Calculated properties

tetragonal Rb5Cl4I (I4/mmm) by PBEsol → elastic Debye temperature 153.4 K
trigonal Rh2Te (P31m), neutral antisite Te on the Rh sublattice (TeRh) (4-fold site), Rh-rich case, periodic cell with 27 atoms by HSE06 (remark: doubtful: it includes the strain energy of another functional's geometry) → formation energy 3.38 eV
SnPt2STe4Se (Cm) by HSE06+D3(BJ) → computed band gap 0.00 eV
monoclinic In5P2As2Sb(010) slab (Cm), film thickness 8.6 Å by r2SCAN → electron affinity 3.85 eV
monoclinic Ru3Pd4 (C2/m) by r2SCAN → formation energy 0.15 eV/atom
monoclinic Bi4SeTe5(010) slab (C2/m), film thickness 8.7 Å by HSE12 → computed band gap 0.71 eV
tetragonal Rb4KF5(100) slab (I4/m), film thickness 8.8 Å by HSE06 → mean distance to the nearest neighbour 2.682 Å, distance between the film's outermost nuclei 8.126 Å, shortest distance between two atoms 2.619 Å
monoclinic Y4SbBi3 (P2/c), Se-on-Bi substitution (SeBi) (site 3 of 3), on 1 of 12 sublattice sites by PET-OMat-S (machine-learned potential) → substitution energy -1.78 eV